DFT results

Compound  Space group  Case  Functional  Remark  Activation energy for Al-vacancy-mediated diffusion at equilibrium under Rh-rich conditions, referenced to the most stable site [eV]  Equilibrium Ea for Al-vacancy-assisted diffusion from the ground-state site, Al-rich [eV]
RhAl  #221  Mg dissolved, Δμi ≤ 0 and vacancy E_f ≥ 0 as the only bounds on the rich limits, no limits from other compounds  PBEsol on r²SCAN geometries  the same calculation in r2SCAN missed its lab check  2.26  4.19